DFT results

We ran r²SCAN on an In atom (bonded to 5 O; 3.09 Å from the defect) at an O vacancy holding one H (charge +1; as H on metal; the missing O was bonded to 3 In and 1 Zn; nearest metals In at 1.9 Å, Zn at 2.0 Å, In at 2.5 Å, In at 3.1 Å and Zn at 3.5 Å) in a-InGaZnO (In:Ga:Zn = 4:2:3) (remark: such values missed their lab check, which had only other elements; a learned potential made the glass) and found that its quadrupole coupling C_Q of ¹¹⁵In is -293 MHz and its field-gradient asymmetry η is 0.85.
When an In atom (bonded to 5 O; 3.77 Å from the defect) at an O vacancy holding one H (charge -1; as H on metal; the missing O was bonded to 3 Ga; nearest metals Ga at 1.4 Å, In at 2.1 Å, Zn at 2.4 Å, Ga at 3.3 Å and Ga at 3.4 Å) in a-InGaZnO (In:Ga:Zn = 1:3:2) is calculated with HSE06 on r2SCAN geometries (remark: such values missed their lab check, which had only other elements; a learned potential made the glass; metals trap two of the electrons, and in HSE06 such forms are almost never as stable as charge +1), the quadrupole coupling C_Q of ¹¹⁵In is -319 MHz.
We ran r2SCAN with semicore states on an In atom (bonded to 5 O at 2.04 to 2.32 Å) in In-Zn-O in the amorphous phase (In:Zn at. ratio 5:1) (defect-free, quenched sample 2) (remark: such values missed their lab check, which had only other elements; a learned potential made the glass) and found that its quadrupole coupling C_Q of ¹¹⁵In is 187 MHz.
We ran HSE06 on r2SCAN geometries on an In atom (bonded to 5 O; 3.61 Å from the defect) at an O vacancy holding one H (charge +1; as H on metal; the missing O was bonded to 1 In and 2 Ga; nearest metals Ga at 1.8 Å, Ga at 2.2 Å, In at 2.5 Å, Ga at 2.8 Å and In at 3.6 Å) in In-Ga-O in the amorphous phase (In:Ga at. ratio 1:1) (remark: such values missed their lab check, which had only other elements; a learned potential made the glass) and found that its quadrupole coupling C_Q of ¹¹⁵In is 176 MHz.
When an In atom (bonded to 6 O; 3.91 Å from the defect) at interstitial H (charge -1; as H on metal; nearest metals In at 1.8 Å, In at 1.9 Å, Zn at 2.2 Å, Zn at 2.9 Å and Zn at 3.2 Å) in a-InGaZnO (In:Ga:Zn = 1:1:2) is calculated with LAK on r2SCAN geometries (remark: such values missed their lab check, which had only other elements; a learned potential made the glass; usually not the lowest form at this charge; includes a lasting rearrangement of the glass), the quadrupole coupling C_Q of ¹¹⁵In is -193 MHz.
When an In atom (bonded to 5 O and 1 H; to 6 O without the defect; 2.13 Å from the defect) at an O vacancy holding two H (charge 0; as two H on metals; the missing O was bonded to 2 In, 1 Ga and 1 Zn; nearest metals In at 2.0 Å, Ga at 2.3 Å, In at 2.5 Å, Zn at 2.5 Å and Zn at 3.4 Å) in a-InGaZnO<sub>4</sub> at a low density of 4.75 g/cm³ is calculated with r²SCAN (remark: such values missed their lab check, which had only other elements; a learned potential made the glass), the quadrupole coupling C_Q of ¹¹⁵In is 216 MHz and the field-gradient asymmetry η is 0.42.
We ran r²SCAN on an In atom (bonded to 5 O; 2.69 Å from the defect) at an O vacancy (charge +2; the missing O was bonded to 3 In and 1 Zn; nearest metals In at 2.2 Å, In at 2.6 Å, Zn at 2.7 Å, In at 2.7 Å and In at 3.3 Å) in a-InGaZnO (In:Ga:Zn = 2:1:1) (remark: such values missed their lab check, which had only other elements; a learned potential made the glass; includes a lasting rearrangement of the glass) and found that its quadrupole coupling C_Q of ¹¹⁵In is 244 MHz and its field-gradient asymmetry η is 0.58.
We ran HSE06 on r2SCAN geometries on an In atom (neighbours O at 2.12, 2.15, 2.17 and 2.26 Å; H at 1.85 Å; nearest metal Zn at 3.14 Å; 1.85 Å from the defect) at an O vacancy holding two H (charge 0; as two H on metals; the missing O was bonded to 1 In, 1 Ga and 1 Zn; nearest metals Zn at 1.9 Å, Ga at 1.9 Å, In at 2.3 Å, Zn at 3.4 Å and Zn at 3.5 Å) in amorphous In-Ga-Zn oxide (In:Ga:Zn = 5:1:6) (remark: such values missed their lab check, which had only other elements; a learned potential made the glass) and found that its quadrupole coupling C_Q of ¹¹⁵In is -178 MHz and its field-gradient asymmetry η is 0.68.
We ran r²SCAN on an In atom (bonded to 5 O and 1 H; to 6 O without the defect; 2.19 Å from the defect) at an O vacancy holding two H (charge +2; as one H on metal and a hydroxyl; the missing O was bonded to 3 In and 1 Ga; nearest metals In at 2.2 Å, In at 2.2 Å, In at 2.3 Å, Ga at 2.4 Å and In at 3.1 Å) in a-InGaZnO (In:Ga:Zn = 4:1:1) (remark: such values missed their lab check, which had only other elements; a learned potential made the glass; the sign means little, as η is near 1) and found that its quadrupole coupling C_Q of ¹¹⁵In is -136 MHz and its field-gradient asymmetry η is 0.95.
When an In atom (bonded to 6 O at 2.04 to 2.30 Å) in amorphous In-Ga oxide (In:Ga = 3:1) (defect-free, quenched sample 3) is calculated with r2SCAN with semicore states (remark: such values missed their lab check, which had only other elements; a learned potential made the glass), the quadrupole coupling C_Q of ¹¹⁵In is 213 MHz.
When an In atom (bonded to 4 O; to 6 O without the defect; 2.64 Å from the defect) at an O vacancy holding two H (charge 0; as two H on metals; the missing O was bonded to 4 In; nearest metals In at 2.3 Å, In at 2.6 Å, In at 2.6 Å, In at 2.8 Å and Zn at 3.0 Å) in In-Zn-O in the amorphous phase (In:Zn at. ratio 1:2) is calculated with r²SCAN (remark: such values missed their lab check, which had only other elements; a learned potential made the glass), the quadrupole coupling C_Q of ¹¹⁵In is 240 MHz and the field-gradient asymmetry η is 0.51.
When an In atom (bonded to 5 O; to 6 O without the defect; 2.26 Å from the defect) at an O vacancy (charge 0; the missing O was bonded to 3 In; nearest metals In at 1.5 Å, In at 2.0 Å, In at 2.3 Å, In at 3.4 Å and In at 3.6 Å) in glassy In<sub>2</sub>O<sub>3</sub> is calculated with LAK on r2SCAN geometries (remark: such values missed their lab check, which had only other elements; a learned potential made the glass; it may ionize in a larger cell), the quadrupole coupling C_Q of ¹¹⁵In is -176 MHz.
We ran HSE06 on r2SCAN geometries on an In atom (bonded to 5 O; 2.42 Å from the defect) at an O vacancy (charge +2; the missing O was bonded to 4 In; nearest metals In at 2.3 Å, In at 2.4 Å, In at 2.4 Å, In at 2.8 Å and In at 3.4 Å) in a-InGaZnO (In:Ga:Zn = 10:1:1) (remark: such values missed their lab check, which had only other elements; a learned potential made the glass) and found that its quadrupole coupling C_Q of ¹¹⁵In is 143 MHz.
We ran r2SCAN with semicore states on an In atom (bonded to 6 O at 2.11 to 2.18 Å) in amorphous In-Ga oxide (In:Ga = 2:1) (defect-free, quenched sample 2) (remark: such values missed their lab check, which had only other elements; a learned potential made the glass) and found that its quadrupole coupling C_Q of ¹¹⁵In is 134 MHz.
We ran HSE06 on r2SCAN geometries on an In atom (bonded to 6 O and 1 H; to 6 O without the defect; 2.17 Å from the defect) at interstitial H (charge -1; as H on metal; nearest metals In at 2.0 Å, Ga at 2.1 Å, In at 2.2 Å, Ga at 2.6 Å and Ga at 3.0 Å) in a-InGaZnO (In:Ga:Zn = 2:2:1) (remark: such values missed their lab check, which had only other elements; a learned potential made the glass; usually not the lowest form at this charge) and found that its quadrupole coupling C_Q of ¹¹⁵In is -293 MHz.
We ran LAK on r2SCAN geometries on an In atom (bonded to 6 O at 2.05 to 2.39 Å) in a-InGaZnO (In:Ga:Zn = 3:2:1) (defect-free, quenched sample 1) (remark: such values missed their lab check, which had only other elements; a learned potential made the glass) and found that its quadrupole coupling C_Q of ¹¹⁵In is -220 MHz.
When an In atom (bonded to 4 O and 1 H; to 5 O without the defect; 1.93 Å from the defect) at an O vacancy holding one H (charge +1; as H on metal; the missing O was bonded to 1 In, 1 Ga and 1 Zn; nearest metals Ga at 1.8 Å, In at 2.1 Å, Zn at 2.5 Å, Ga at 2.8 Å and Zn at 3.4 Å) in a-InGaZnO (In:Ga:Zn = 1:2:1) is calculated with r²SCAN (remark: such values missed their lab check, which had only other elements; a learned potential made the glass), the quadrupole coupling C_Q of ¹¹⁵In is 43 MHz and the field-gradient asymmetry η is 0.50.
When an In atom (bonded to 5 O at 2.09 to 2.21 Å) in In-Zn-O in the amorphous phase (In:Zn at. ratio 2:1) (defect-free, quenched sample 2) is calculated with r2SCAN with semicore states (remark: such values missed their lab check, which had only other elements; a learned potential made the glass), the quadrupole coupling C_Q of ¹¹⁵In is 350 MHz.
We ran LAK on r2SCAN geometries on an In atom (bonded to 6 O; 3.18 Å from the defect) at an O vacancy holding one H (charge -1; as H on metal; the missing O was bonded to 1 In and 2 Ga; nearest metals Ga at 1.8 Å, Ga at 1.8 Å, In at 2.1 Å, Ga at 3.6 Å and Ga at 3.6 Å) in amorphous In-Ga-Zn oxide (In:Ga:Zn = 2:3:1) (remark: such values missed their lab check, which had only other elements; a learned potential made the glass; it may ionize in a larger cell; metals trap two of the electrons, and in HSE06 such forms are almost never as stable as charge +1; the sign means little, as η is near 1) and found that its quadrupole coupling C_Q of ¹¹⁵In is 206 MHz.
When an In atom (bonded to 4 O at 2.07 to 2.16 Å) in a-InGaZnO (In:Ga:Zn = 1:4:1) (defect-free, quenched sample 2) is calculated with r2SCAN with semicore states (remark: such values missed their lab check, which had only other elements; a learned potential made the glass), the quadrupole coupling C_Q of ¹¹⁵In is 222 MHz.
When an In atom (bonded to 6 O; 3.84 Å from the defect) at an O vacancy holding one H (charge +1; as H on metal; the missing O was bonded to 3 In and 1 Zn; nearest metals In at 2.0 Å, In at 2.4 Å, In at 2.5 Å, Zn at 2.9 Å and In at 3.4 Å) in a-InGaZnO (In:Ga:Zn = 5:1:3) is calculated with r²SCAN (remark: such values missed their lab check, which had only other elements; a learned potential made the glass; the structure isn't a minimum in HSE06), the quadrupole coupling C_Q of ¹¹⁵In is -102 MHz and the field-gradient asymmetry η is 0.71.
We ran r²SCAN on an In atom (bonded to 6 O; 3.86 Å from the defect) at interstitial H (charge -1; as H on metal; nearest metals In at 1.8 Å, Ga at 2.4 Å, Zn at 2.6 Å, Zn at 2.7 Å and Ga at 3.3 Å) in a-InGaZnO (In:Ga:Zn = 1:1:4) (remark: such values missed their lab check, which had only other elements; a learned potential made the glass; usually not the lowest form at this charge) and found that its quadrupole coupling C_Q of ¹¹⁵In is 89 MHz and its field-gradient asymmetry η is 0.51.
We ran r2SCAN with semicore states on an In atom (bonded to 5 O at 2.05 to 2.28 Å) in a-InGaZnO (In:Ga:Zn = 3:1:1) (defect-free, quenched sample 3) (remark: such values missed their lab check, which had only other elements; a learned potential made the glass; the sign means little, as η is near 1) and found that its quadrupole coupling C_Q of ¹¹⁵In is -257 MHz.
When an In atom (bonded to 6 O; 3.37 Å from the defect) at an O vacancy holding one H (charge +1; as H on metal; the missing O was bonded to 1 In and 2 Ga; nearest metals Ga at 2.1 Å, Ga at 2.4 Å, In at 2.7 Å, Zn at 3.2 Å and Zn at 3.2 Å) in a-InGaZnO (In:Ga:Zn = 2:1:2) is calculated with r²SCAN (remark: such values missed their lab check, which had only other elements; a learned potential made the glass), the quadrupole coupling C_Q of ¹¹⁵In is -222 MHz and the field-gradient asymmetry η is 0.86.